Computed values

Crystal, Symmetry, Case, Theory, Remark, Result
"amorphous mixed oxide of indium, gallium and zinc in the atomic proportions 3:2:1", -, "H atom (neighbours In at 1.86 Å (which has 6 O), In at 1.92 Å (5 O); nearest O at 2.36 and 2.43 Å) at interstitial H (charge -1; as H on metal; nearest metals In at 1.9 Å, In at 1.9 Å, Zn at 2.7 Å, In at 3.2 Å and In at 3.3 Å)", DFT (r2SCAN), "such values missed their lab check, which had only other elements; a learned potential made the glass; usually not the lowest form at this charge", quadrupole coupling C_Q of ²H 0.040 MHz; field-gradient asymmetry η 0.83
LuZn₂, Imma, "crystal structure from r²SCAN, cell edges a, b, c in order of increasing length", DFT (PBEsol), -, mean Fermi velocity 5.97 ×10⁵ m/s
c-silicon, -, "point defect Fe_Si, charge 0, spin 2, about Cs symmetry, nucleus: Si with 3 Si at 2.34 to 2.35 Å and 1 Fe at 2.39 Å, 2.39 Å from the atom with the most spin", r2SCAN on HSE06 geometries, -, net spin on the atom (in its Voronoi cell) 0.134 electrons
Ti_ad on free-standing ML β-As, -, -, r2SCAN+rVV10 + SOC, such values missed their lab check, transition level above valence band (0/-1) 1.69 eV; transition level below conduction band (0/-1) 0.10 eV; transition level relative to the vacuum level (0/-1) -3.85 eV
α-cristobalite SiO₂ cut along the (101) plane and hydroxylated to 4.9 Q³ Si–OH groups per nm², -, "etch step (*O)3HfF + HCl(g) → (*O)2HfClF···*OH (HCl adding across the Hf-O back bond; Hf in place of the reacting Si atom), 1.63 nm² slab model", transition-state theory on HSE06-D3(BJ)//r2SCAN+rVV10 with a ωB97M-V cluster correction, "r2SCAN+rVV10 missed its lab check on barriers; a lower adsorbed state, with the proton already passed, may exist", "log10 of the rate constant of crossing the barrier in s⁻¹ (from the adsorbed state, 25 °C) 6.7; log10 of the rate constant of crossing the barrier in s⁻¹ (from the adsorbed state, 250 °C) 9.0; log10 of the rate constant of crossing the barrier in s⁻¹ (from the adsorbed state, 600 °C) 10.2"
the gas-phase dissociative ionization e⁻ + Nb(NtBu)(NEt2) → Nb(NEt2) + NtBu⁺ (rearranged) + 2 e⁻, -, -, r2SCAN-D4//ωB97X-D3(BJ), not checked against measurements; a ground state's spin is unsure, thermochemical threshold energy at 0 K 10.85 eV
the gas-phase dissociation HfCl(OMe)2⁻ → Hf(OMe)2 + Cl⁻, -, -, ωB97M-V//ωB97X-D3(BJ), not checked against measurements, dissociation energy at 0 K 2.04 eV
sinoite (disilicon dinitride oxide), -, "point defect Fe_Si, charge +1, spin 3/2, about C1 symmetry, nucleus: Si with 1 O at 1.61 Å and 3 N at 1.71 to 1.76 Å, 2.99 Å from the atom with the most spin", hybrid DFT (HSE06), the ground state is unsure; the isotropic part lacks core polarization, principal ²⁹Si hyperfine value (smallest in size) -4.81 MHz; principal ²⁹Si hyperfine value (middle in size) -5.31 MHz; principal ²⁹Si hyperfine value (largest in size) -7.48 MHz
exchange reaction IrF₆(g) + SiH₂Cl₂(g) → IrClF₅(g) + SiH₂ClF(g), -, -, PBE0-D3(BJ) on a saddle from the learned potential OrbMol-v2, not checked against measurements; DFT didn't confirm this saddle; strong spin-orbit coupling is left out, "transition-state electronic energy relative to the separated reactants (quartet path, step 1 of 2) 116.0 kJ/mol"
gas-phase negative ion formation via e⁻ + TaF₂ → TaF + F⁻, -, -, B2GP-PLYP-D3(BJ)//ωB97X-D3(BJ), not checked against measurements; a ground state's spin is unsure; spin-contaminated, thermochemical threshold energy at 0 K 3.25 eV
"substitutional Al on the Zr site in the TiN(001)/m-ZrO₂(010)/TiN(001) MIM stack, O-rich by 5.5 per nm²", -, "interface 1, m-ZrO₂ side, 3.4 Å from the electrode's surface plane, site bonded to 7 O, 9.2×10¹³ /cm²", DFT (PBEsol), one site in one model; the defect moves or rebonds away from this site; includes a wider rearrangement of the stack; not checked against measurements, formation energy at the electrode's Fermi level (against fcc Al and hcp Zr) 1.69 eV
polar orthorhombic (Pca21) Hf0.5Zr0.5O2 with Cr on 6.25% of the cation sites and compensating vacancies on 1.56% of the O sites, -, "stress-free, one quasi-random Hf15Zr15Cr2O63 cell", DFT (LDA), -, mean static permittivity (at fixed strain) 22.6; static permittivity along the long axis a (at fixed strain) 19.9; static permittivity along b (at fixed strain) 24.3; static permittivity along the polar axis c (at fixed strain) 23.5